crystal; symmetry; case; theory; electron work function [eV]
hexagonal WFe2(10-11); P6_3/mmc; -; r²SCAN; 4.33
tetragonal Cr3Mn2(107); I4/mmm; -; r2SCAN+rVV10; 4.50
hexagonal Mn3Ir4Ge(11-20); P-6m2; -; r²SCAN; 4.16
tetragonal Ga2Ge2Te(215); I4_1/amd; -; r²SCAN; 4.71
hexagonal Ti3V2N5(10-12); P6_3/mmc; -; GGA-PBEsol; 3.93
BaB6O; P4/mmm; (111) surface; r²SCAN; 3.84
hexagonal YCoSi(11-24); P6_3/mmc; -; r²SCAN; 3.74
Mo4NH2; Pbam; (010) surface; r²SCAN; 4.17
monoclinic Fe2Al9(102); P2_1/c; -; r²SCAN; 4.28
WMoB; P4/mbm; (102) surface; r²SCAN; 4.22
ThMnCoSn2; P4/nmm; (112) surface; r²SCAN; 4.03
cubic V3SnC(310); Pm-3m; -; r²SCAN; 4.13
orthorhombic LaNb2O6(101); Pnma; -; r²SCAN; 1.57
triclinic Fe13Si2(011); P-1; -; r²SCAN; 4.01
MnFe; P4/nmm; (100) surface; r²SCAN; 3.69
tetragonal PdAu(111); I4_1/amd; -; r²SCAN; 5.14
tetragonal FeGa(201); P4/mmm; -; r²SCAN; 4.27
ZrTa3Mn4; Im-3m; (211) surface, no spin; r²SCAN; 4.06
MnFeB; Cmcm; (170) surface; r²SCAN; 4.23
tetragonal Ti2MoFe4Sn(112); P4/mmm; -; r²SCAN; 4.36
orthorhombic Mn3Pd(211); Pmmn; -; r²SCAN; 4.44
orthorhombic Fe3Al2B2(101); Cmmm; -; r²SCAN; 4.75
tetragonal Rh5BeAl4(111); P4/mmm; -; r²SCAN; 4.72
rhombohedral Fe2Co4AlGe(0001); R-3m; -; r²SCAN; 4.76